Compound; Case; Theory; Remark; Result
H2O(ads) → OH(ads) + H(ads) on acetylacetonate-covered Mo(110) (2.3 ligands/nm²); 1.75 nm² cell, acac: acetylacetonate; harmonic transition-state theory on rev-vdW-DF2; "this method missed its lab check on clean surfaces' barriers; the layer has a lower arrangement that the search missed; the barrier may be too high, as the path starts above the reactants' lowest state; any barrier to entering the layer is left out"; log10 of the reaction probability per collision from the gas (300 °C, if the layer doesn't block it) -0.9
RhCl(PF3)2* dissociation to Rh(PF3)2* + Cl* on Cl/Rh(211) with an initial coverage of 5.6 Cl atoms/nm²; 1.78 nm² of surface per periodic cell; harmonic transition-state theory on optB88-vdW//rev-vdW-DF2; "the same calculation in rev-vdW-DF2 missed its lab check on clean surfaces' barriers; the saddle has no imaginary mode on a rigid slab; may be too fast, as any rise to the separated fragments isn't counted"; log10 of the reaction probability per collision from the gas (300 °C, if the layer doesn't block it) 0.0
Si2Cl6* → 2 SiCl3* reaction on silicon-terminated NiSi2(111) carrying a 5.2 nm⁻² CO precoverage; 1.15 nm² of surface per periodic cell; harmonic transition-state theory on RPBE//rev-vdW-DF2; "only an estimate, as no saddle converged; may be too fast, as any rise to the separated fragments isn't counted"; log10 of the reaction probability per collision from the gas (300 °C, if the layer doesn't block it) -25.3
reaction RuCp2* → Ru(Cp)* + (Cp)* on Ru(10-15) precovered with 8.9 CO per nm²; 1.69 nm² of surface per periodic cell; harmonic transition-state theory on rev-vdW-DF2; "this method missed its lab check on clean surfaces' barriers; the saddle has no imaginary mode on a rigid slab; any barrier to entering the layer is left out; may be too fast, as any rise to the separated fragments isn't counted"; log10 of the reaction probability per collision from the gas (300 °C, if the layer doesn't block it) -0.2
reaction NiCp(NO)* → Ni(Cp)* + NO* on Ni-terminated δ-Ni2Si(100) (axes b < a < c) precovered with 3.8 Cl per nm²; 1.05 nm² of surface per periodic cell; harmonic transition-state theory on RPBE//rev-vdW-DF2; "the layer rearranges into a higher form than its reference, and a lower one may exist; may be too fast, as any rise to the separated fragments isn't counted"; log10 of the reaction probability per collision from the gas (300 °C, if the layer doesn't block it) -3.8
reaction Sc(Me-amd)Cp2* → ScCp2* + Me-amd* on Al/Sc-terminated Al3Sc(111) precovered with 10.3 Sc per nm²; 2.03 nm² cell, Me-amd: N,N'-dimethylacetamidinate; harmonic transition-state theory on r2SCAN+rVV10//rev-vdW-DF2; "the same calculation in rev-vdW-DF2 missed its lab check on clean surfaces' barriers; the barrier may be far too high, as the path may not begin at the reactant's lowest pose; may be too fast, as any rise to the separated fragments isn't counted"; log10 of the reaction probability per collision from the gas (300 °C) 0.0
the reaction SiH3N(CH3)2* → N(CH3)2* + SiH3* on Si-terminated C54-TiSi2(111) precovered with 13.2 F per nm²; 1.36 nm² cell; harmonic transition-state theory on optB88-vdW//rev-vdW-DF2; "the same calculation in rev-vdW-DF2 missed its lab check on clean surfaces' barriers; the layer has a lower arrangement that the search missed; the barrier may be too high, as the path starts above the reactants' lowest state; the surface itself rearranges; counts from the reactant's rearranged layer; the top may be too high, as its layer is in a higher form than the reactant's; the search may have missed a lower arrangement of the layer; may include a further rebuilding of the surface; the layer is metastable; any barrier to entering the layer is left out; may be too fast, as any rise to the separated fragments isn't counted"; log10 of the reaction probability per collision from the gas (300 °C, if the layer doesn't block it) -6.5
elementary step Si3H8* → SiH3SiH2SiH2* + H* on CoSi(100) (Co/Si termination, CO precoverage 3.4 nm⁻²); 1.17 nm² of surface per periodic cell; harmonic transition-state theory on rev-vdW-DF2; this method missed its lab check on clean surfaces' barriers; log10 of the reaction probability per collision from the gas (300 °C, if the layer doesn't block it) 0.0
the reaction NiCl2* → NiCl* + Cl* on Al/Ni-terminated NiAl(110) precovered with 3.2 CH3CH(CH2)CH3 per nm²; 0.94 nm² cell; harmonic transition-state theory on rev-vdW-DF2; "this method missed its lab check on clean surfaces' barriers; any barrier to entering the layer is left out"; log10 of the reaction probability per collision from the gas (300 °C, if the layer doesn't block it) 0.0
the reaction Ir(MeCp)(chd)* → Ir(MeCp)* + chd* on Ir(111) precovered with 5.6 NH per nm²; 1.61 nm² cell, chd: 1,3-cyclohexadiene; harmonic transition-state theory on RPBE//rev-vdW-DF2; "the layer has a lower arrangement that the search missed; the search may have missed a lower arrangement of the layer; a lower path, on which other bonds change too, may exist; DFT didn't follow the whole path; may be too fast, as any rise to the separated fragments isn't counted"; log10 of the reaction probability per collision from the gas (300 °C, if the layer doesn't block it) -28.0
reaction Si2H6* → 2 SiH3* on Ni/Si-terminated NiSi(010) (axes b < a < c); -; harmonic transition-state theory on optB88-vdW//rev-vdW-DF2; the same calculation in rev-vdW-DF2 missed its lab check on barriers; log10 of the reaction probability per collision from the gas (300 °C) 0.0
dissociation of adsorbed SiH2I2 into SiHI2* and H* on Si-terminated NbSi2(10-12) bearing 7.8 CH3O per nm²; 1.53 nm² of surface per periodic cell; harmonic transition-state theory on rev-vdW-DF2; "this method missed its lab check on clean surfaces' barriers; the barrier may be too high, as the path starts above the reactants' lowest state; the surface itself rearranges; the layer rearranges into a higher form than its reference, and a lower one may exist; the barrier may be too low, as DFT didn't follow the whole path"; log10 of the reaction probability per collision from the gas (300 °C, if the layer doesn't block it) -13.0